Calculated properties

With vdW-DF-cx, we obtain for Y2GeSiO7 in Cm (+0.75% uniaxial strain along [001]) an average electron effective mass of 0.48 m0.